[rev-vdW-DF2] α-quartz SiO2(0001), geminal silanol density 9.7 nm⁻², band of the symmetric Si-C stretch of CH3 bonded to Si (mixed with the symmetric Si-O stretch of O bonded to two Si; one mode per cell) at the reacting site after the step O-H* + SiMe3(NMe2) → O-SiMe3* + HNMe2, slab model with a cell area of 1.4 nm² (remark: the product may have lower forms): ⟨d⟩ of the stretching bonds = 1.869 angstrom
[rev-vdW-DF2] Ge(111), with one H on each top Ge atom, band of the symmetric C-H stretch of CH3 bonded to Si (3 modes per cell) at the reacting site after the step Ge-H* + SiMe3(NMe2) → Ge-SiMe3* + HNMe2, 1.2 nm² cell (remark: the product may have lower forms): ⟨d⟩ of the stretching bonds = 1.103 angstrom
[DFT-PBEsol] amorphous Al2O3 with 7.2 OH/nm², band of the O-H stretch of hydrogen-bonded OH bonded to two Al (the higher in wavenumber of 2 such; one mode per cell) at the reacting site before the step O-H* + HfCl4 → O-HfCl3* + HCl, slab model with a cell area of 1.1 nm² (remark: one small patch, and a learned potential made the glass; other bonds also changed, which the equation doesn't show): ⟨d⟩ of the stretching bonds = 0.994 angstrom
[rev-vdW-DF2] dimerized Si(100) slab (2×1 reconstruction, one terminal H per dimer atom), band of the Si-C stretch of CH2 bonded to C and Si (one mode per cell) at the reacting site after the step Si-H* + Si(nPr)Cl3 → Si-Si(nPr)Cl2* + HCl, slab model with a cell area of 1.2 nm² (remark: the product may have lower forms): ⟨d⟩ of the stretching bonds = 1.873 angstrom
[DFT-PBEsol] bare Mo(110), band of the symmetric N-C stretch of CH3 bonded to N (one mode per cell) at the reacting site before the step NMe2* → NMe* + CH3* (earlier: NMe2 is adsorbed alone), 1.1 nm² cell: ⟨d⟩ of the stretching bonds = 1.464 angstrom
[DFT-PBEsol] clean Al(111), band of the C-C stretch of CH bonded to two C (mixed with the bend of CH bonded to two C; the highest in wavenumber of 4 such; one mode per cell) at the reacting site after the step RuCp2 → Ru(C5H5)* + C5H5*, slab model with a cell area of 1.1 nm² (remark: the product may have lower forms): ⟨d⟩ of the stretching bonds = 1.403 angstrom
[r2SCAN+rVV10] amorphous InGaZnO4 with 6.9 OH/nm², band of the O-H stretch of hydrogen-bonded OH bonded to Ga and In (the lower in wavenumber of 2 such; one mode per cell) at the reacting site before the step O-H* + O-WF5* → (O)2WF4* + HF (earlier: WF6 binds at O-H and loses F as HF), slab model with a cell area of 1.2 nm² (remark: one small patch, and a learned potential made the glass): ⟨d⟩ of the stretching bonds = 0.988 angstrom, bond-parallel Cartesian force constant k∥ between the two bonded atoms = 37.6 eV/Å², hydrogen-to-oxygen distance in the hydrogen bond = 1.75 angstrom
[DFT-PBEsol] hydroxylated MgO(111), with 13.1 bridging OH per nm², band of the O-H stretch of OH bonded to three Mg (2 modes per cell) at the reacting site after the step O-H* + Hf(NMe2)4 → O-Hf(NMe2)3* + HNMe2, 0.9 nm² cell (remark: the product may have lower forms): ⟨d⟩ of the stretching bonds = 0.967 angstrom
[rev-vdW-DF2] pristine TiN(100), band of the antisymmetric Si-C stretch of CH3 bonded to Si (mixed with the rock of CH3 bonded to Si; N-Si stretch of Si bonded to three C and N; the higher in wavenumber of 2 such; one mode per cell) at the reacting site after the step SiMe3Cl → SiMe3* + Cl*, slab model with a cell area of 1.2 nm² (remark: the product may have lower forms): ⟨d⟩ of the stretching bonds = 1.895 angstrom
[r2SCAN+rVV10] hydroxylated hexagonal La2O3(0001) at a coverage of 10.0 OH per nm², band of the O-H stretch of weakly hydrogen-bonded OH bonded to Hf and two La (one mode per cell) at the reacting site before the step O-HfCl3* + H2O → O-HfCl2(OH)* + HCl (earlier: HfCl4 binds at O-H and loses Cl as HCl), slab model with a cell area of 1.2 nm² (remark: one of several forms of this termination): ⟨d⟩ of the stretching bonds = 0.969 angstrom, bond-parallel Cartesian force constant k∥ between the two bonded atoms = 46.4 eV/Å², hydrogen-to-chlorine distance in the hydrogen bond = 2.63 angstrom
[DFT-PBEsol] hydroxylated (-111)-oriented monoclinic HfO2 surface with 2.3 × 10¹⁴ terminal and 2.3 × 10¹⁴ bridging OH per cm², band of the symmetric C-H stretch of CH2 bonded to C and Ga (one mode per cell) at the reacting site after the step O-H* + GaEt3 → O-GaEt2* + C2H6, slab model with a cell area of 1.3 nm² (remark: the product may have lower forms): ⟨d⟩ of the stretching bonds = 1.106 angstrom
[rev-vdW-DF2] (10-10)-oriented β-Si3N4 with 4.5 NH2 and 4.5 NH surface species per nm², band of the Hf-Cl stretch of Cl bonded to Hf (the lower in wavenumber of 2 such; one mode per cell) at the reacting site after the step N-H* + HfCl4 → N-HfCl3* + HCl, slab model with a cell area of 1.3 nm² (remark: the product may have lower forms): ⟨d⟩ of the stretching bonds = 2.450 angstrom
[rev-vdW-DF2] clean Rh(111), band of the N-H stretch of NH bonded to N and two Rh (one mode per cell) at the reacting site after the step N2H4 → NHNH2* + H* (N2H4 dissociates at a bond to H), slab model with a cell area of 1.0 nm² (remark: the product may have lower forms): ⟨d⟩ of the stretching bonds = 1.029 angstrom
[rev-vdW-DF2] pristine GaN(10-10), band of the antisymmetric Ga-N stretch of N bonded to three Ga and Si (the higher in wavenumber of 2 such; one mode per cell) at the reacting site after the step SiMe3(NMe2) → SiMe3* + NMe2*, slab model with a cell area of 1.0 nm² (remark: the product may have lower forms): ⟨d⟩ of the stretching bonds = 1.988 angstrom
[r2SCAN+rVV10] dimerized 2×1 (100) surface of Si0.5Ge0.5 with one hydrogen atom chemisorbed on each dimer atom, band of the antisymmetric C-H stretch of CH3 bonded to N (the lower in wavenumber of 2 such; 5 modes per cell) at the reacting site after the step Si-H* + Hf(NEtMe)4 → Si-Hf(NEtMe)3* + HNEtMe, slab model with a cell area of 1.2 nm² (remark: one random arrangement of the alloy; the product may have lower forms): ⟨d⟩ of the stretching bonds = 1.100 angstrom, bond-parallel Cartesian force constant k∥ between the two bonded atoms = 27.7 eV/Å²
[DFT-PBEsol] bare Ru(0001), band of the Ru-C stretch of CH bonded to two C and Ru (one mode per cell) at the reacting site after the step RuCp2 → C10H9Ru* + H* (RuCp2 dissociates at a C-H bond of a ring), 1.0 nm² cell (remark: the product may have lower forms): ⟨d⟩ of the stretching bonds = 2.171 angstrom
[r2SCAN+rVV10] (110) face of zinc-blende ZnS covered with one H2S per outermost zinc atom, with one in three molecules dissociated into SH and H, band of the Zn-S stretch of SH bonded to Zn (one mode per cell) at the reacting site before the step S-H* + MoO2Cl2 → S-MoO2Cl* + HCl, slab model with a cell area of 1.2 nm²: ⟨d⟩ of the stretching bonds = 2.280 angstrom, bond-parallel Cartesian force constant k∥ between the two bonded atoms = 6.3 eV/Å²
[r2SCAN+rVV10] (2×2)-O/Ir(111), 0.25 ML in fcc hollow sites, band of the C-C stretch of CH bonded to two C and Ru (mixed with the bend of CH bonded to two C and Ru; the higher in wavenumber of 2 such; 4 modes per cell) at the reacting site after the step RuCp2 → C10H9Ru* + H* (RuCp2 dissociates at a C-H bond of a ring), slab model with a cell area of 1.0 nm² (remark: the product may have lower forms): ⟨d⟩ of the stretching bonds = 1.427 angstrom, bond-parallel Cartesian force constant k∥ between the two bonded atoms = 28.0 eV/Å², portion of the band attributable to the stated motion = 73 %